DFT results

According to ωB97M-V//ωB97X-D3(BJ), gaseous HfF(NH2)⁻ (anion of: amidofluorohafnium) has a ground-state spin multiplicity of 2.

At the ωB97M-V//ωB97X-D3(BJ) level, gaseous AuS⁻ (anion of: gold monosulfide) shows a ground-state spin multiplicity of 1.

According to ωB97M-V//ωB97X-D3(BJ), gaseous SnCl(NH2)2⁺ (cation of: diamidochlorotin) has a ground-state spin multiplicity of 1.

According to ωB97M-V//ωB97X-D3(BJ), gaseous MoHI3 has a ground-state spin multiplicity of 3.

According to ωB97M-V//ωB97X-D3(BJ), gaseous Ir(CH3C(O)CHC(CH2)O)(cod) (cod: 1,5-cyclooctadiene) has a ground-state spin multiplicity of 2.

At the ωB97M-V//ωB97X-D3(BJ) level, gaseous Nb(NH2)2⁻ (anion of: diamidoniobium) shows a ground-state spin multiplicity of 3.

According to ωB97M-V//ωB97X-D3(BJ), gaseous Ge(NH2)⁻ (anion of: amidogermanium) has a ground-state spin multiplicity of 3.

At the ωB97M-V//ωB97X-D3(BJ) level, gaseous WO2Cl shows a ground-state spin multiplicity of 2.